DFT results

## CoTa2O6 in P42/mnm
BLYP results
spin moment of Co: 2.49 μB